Computed values

Compound  Space group  Case  Theory  Result  observed
GdY2Ge4  Cmcm  -  PBE+U  a-axis lattice constant 4.095 Å; length of lattice vector b 10.77 Å; lattice parameter c 14.35 Å  -
CdSnO2  P4mm  at 2 GPa  PBE+D3(BJ)  a-axis lattice constant 3.905 Å; lattice parameter c 4.173 Å; volumetric mass density 6.868 g/cc; average nearest-neighbour interatomic distance 2.195 Å; shortest O nearest-neighbour distance 2.183 Å; longest center-to-vertex distance in the O coordination polyhedron 2.231 Å  -
orthorhombic FeGdPt  Imma  +2.4% isotropic strain within the (001) plane  PBE  a-axis lattice constant 5.209 Å; length of lattice vector b 5.704 Å; lattice parameter c 7.397 Å; volumetric mass density 12.33 g/cc; average nearest-neighbour interatomic distance 2.768 Å; shortest Gd nearest-neighbour distance 3.026 Å  -
hexagonal Mo$_{2}$N$_{3}$Nb  P-6  -1.5% uniaxial strain parallel to [0001]  r²SCAN  a-axis lattice constant 5.168 Å; lattice parameter c 2.847 Å; volumetric mass density 8.241 g/cc; average nearest-neighbour interatomic distance 2.038 Å; shortest N nearest-neighbour distance 1.983 Å; longest center-to-vertex distance in the N coordination polyhedron 2.154 Å  -
Ag3Zn3CdSn  Pmm2  -0.8% biaxial strain in the (100) plane  PBEsol  a-axis lattice constant 3.146 Å; length of lattice vector b 8.433 Å; lattice parameter c 5.371 Å; volumetric mass density 8.751 g/cc; average nearest-neighbour interatomic distance 2.715 Å; shortest Sn nearest-neighbour distance 3.014 Å  -
monoclinic S$_{3}$Te$_{5}$W$_{4}$  Pm  +2% uniaxial strain parallel to [010]  r2SCAN+D3(BJ)  a-axis lattice constant 5.985 Å; length of lattice vector b 3.425 Å; lattice parameter c 14.17 Å; volumetric mass density 8.432 g/cc; average nearest-neighbour interatomic distance 2.579 Å; shortest W nearest-neighbour distance 2.391 Å  -
orthorhombic C$_{6}$ErLa$_{2}$Mn$_{8}$  Fmmm  -  PBE  a-axis lattice constant 5.096 Å; length of lattice vector b 9.493 Å; lattice parameter c 16.25 Å  -
alpha-N$_{4}$Si$_{3}$  P31c  -1.5% isotropic strain within the (0001) plane  PBE  a-axis lattice constant 7.692 Å; lattice parameter c 5.709 Å; volumetric mass density 3.185 g/cc; average nearest-neighbour interatomic distance 1.729 Å; shortest N nearest-neighbour distance 1.723 Å; longest center-to-vertex distance in the N coordination polyhedron 1.754 Å  unstrained N4Si3 (α, P31c): a = 7.758, c = 5.623 Å (single crystal), density = 3.2 g/cm³ (300 K)